Calculated properties

Crystal  Case  Theory  Remark  net areal density of Pt atoms added per cycle at 100 °C [atoms/nm²]  net areal density of Pt atoms added per cycle at 200 °C [atoms/nm²]  net areal density of Pt atoms added per cycle at 300 °C [atoms/nm²]
Pt(acac)2-based thermal ALD of platinum on platinum (111) with O3 as the reactant gas  doses: 10 Pa for 2 s then 100 Pa for 10 s, with 5 s purges, acac: acetylacetonate  a mean-field microkinetic model on RPBE//rev-vdW-DF2 (worse than guessing on published processes)  this model missed its lab check; the model has no sink for the precursor's carbon, so any that stays limits growth; saturation is unsure, as dense layers rebuild the surface; etching; that may be false, as this functional puts deposition too far uphill; the outcome rests on a by-product's vapour pressure, which is very unsure; etching may be this functional's error  -1.2  -21000  -4.6e+06